Calculated properties

Crystal, Case, Method, Remark, Result
α-cristobalite SiO2(101) at a single-silanol coverage of 4.9 groups/nm², "etch step (*O)2Si(OH)2 + H2O(g) + NH3(g) → (*O)Si(OH)3 + *OH + NH3(g) (H2O breaking the Si-O back bond, with NH3 as the proton's relay; once the site has reacted with 1 H2O), cell area 1.63 nm²", HSE06-D3(BJ)//r2SCAN+rVV10 with a ωB97M-V cluster correction, not checked against measurements; a better way to the gas may need less, E_des of the gaseous product 0.68 eV
"hydroxylated monoclinic HfO2(-111), with 2.3 terminal OH and 2.3 bridging OH per nm²", "reaction O-Hf(NEt2)3* + H2O → O-Hf(NEt2)2(OH)* + HNEt2 (co-reactant's ligand exchange; following O-H* + Hf(NEt2)4 → O-Hf(NEt2)3* + HNEt2; the grafted Hf is bonded to two O of the surface), 1.31 nm² cell", HSE06-D3(BJ)//r2SCAN+rVV10, not checked against measurements; includes a rearrangement after desorption, desorption energy of the volatile product -0.79 eV
hydrogen-terminated AlN(000-1) surface, "reaction Mg(C5H5)2(g) + H* → MgC5H5* + C5H6(g) (exchange with a surface group; the molecule's C atom bonds to the surface group's H atom, and the rest of the molecule stays on the surface) at a surface N atom, 0.75 ML H coverage, 1.00 nm² surface cell", ωB97M-V//r2SCAN+rVV10, not checked against measurements; includes a rearrangement after desorption, desorption energy of the volatile product -0.32 eV
"adsorbate-free, TiO2-terminated (001) slab of tetragonal SrTiO3", "etch step *OH + *OH → *O + H2O(g) (H2O forming from OH and a neighbouring OH; once the site has reacted with 2 HF), 1.21 nm² supercell", HSE06-D3(BJ)//r2SCAN+rVV10, not checked against measurements, energy to desorb the gaseous product 0.56 eV
Ru(0001) with 1.0 F per nm² on its terrace, "etch step *RuF4 + *F → RuF5(g) (the Ru is an adatom, and takes F from the terrace), 1.01 nm² cell", rev-vdW-DF2//r2SCAN+rVV10, not checked against measurements; other bonds change too; the open-shell product is less sure, energy to desorb the gaseous product 4.65 eV; ΔE_des of the volatile product from its most stable adsorbed configuration located 4.36 eV
"unpassivated Si(100) surface, p(2×2) reconstruction with buckled dimers", "etch step (*Si)2(*SiF)SiF → the surface without it + SiF2(g) (SiF2 leaving, with its neighbour's F; once the site has reacted with 1 F2), 1.18 nm² supercell", HSE06-D3(BJ)//r2SCAN+rVV10, r2SCAN+rVV10 missed its lab check on desorption; for the first to leave a perfect terrace; its electronic state is in doubt; other bonds change too, energy to desorb the gaseous product 1.86 eV
H-terminated Ge(001)-(2×1), "reaction H* + H* → H2(g) (recombinative desorption; both atoms leave one Ge atom) with both atoms from the first of two neighbouring top atoms that aren't dimerised (GeH-H and SnH-H), 2.56 nm² supercell", RPBE//r2SCAN+rVV10, not checked against measurements; includes a rearrangement after desorption, desorption energy of the volatile product -0.48 eV
"TiN(111), with a full layer of NH in the places of the next N", "reaction N-H* + Hf(NMe2)4 → N-Hf(NMe2)3* + HNMe2 (first ligand exchange), 0.93 nm² supercell", rev-vdW-DF2//r2SCAN+rVV10, not checked against measurements; includes a rearrangement after desorption, desorption energy of the volatile product -0.65 eV
otherwise clean Si(001)-2×1 with one As atom as the first atom's dimer partner, "reaction H* + H* → H2(g) (recombinative desorption) at neighbouring atoms of two dimers in one row (Si-H and Si-H), 2.36 nm² supercell", rev-vdW-DF2//r2SCAN+rVV10, not checked against measurements; a bare dimer is flat rather than buckled in some state; includes a rearrangement after desorption, desorption energy of the volatile product -0.13 eV
Ir(111) with 1.0 O per nm² on its terrace, "etch step *Ir + *O → IrO(g) (the Ir is an adatom, and takes O from the terrace), 1.02 nm² cell", RPBE//r2SCAN+rVV10, not checked against measurements; the open-shell product is less sure, energy to desorb the gaseous product 3.66 eV; ΔE_des of the volatile product from its most stable adsorbed configuration located 5.00 eV
Pt(111) with 0.9×10¹⁴ cm⁻² F adsorbed on the terrace, "etch step *Pt + *F → PtF(g) (the Pt is an adatom, and takes F from the terrace), 1.07 nm² supercell", RPBE//r2SCAN+rVV10, not checked against measurements; its electronic state is in doubt; the open-shell product is less sure, energy to desorb the gaseous product 3.81 eV
bare (0001)-oriented α-Al2O3 surface, "etch step *OH + *OH → *O + H2O(g) (H2O forming from OH and a neighbouring OH; once the site has reacted with 2 HBr), cell area 1.37 nm²", r2SCAN+rVV10, not checked against measurements; the product is barely a minimum, E_des of the gaseous product 1.41 eV
Nb(110) with 7.3×10¹⁴ cm⁻² F adsorbed on the terrace, "etch step *NbF2 + *F → NbF3(g) (the Nb is an adatom, and takes F from the terrace), 1.23 nm² supercell", r2SCAN+rVV10, not checked against measurements; a structure isn't fully relaxed; the open-shell product is less sure, ΔE_des of the volatile product from its most stable adsorbed configuration located 3.67 eV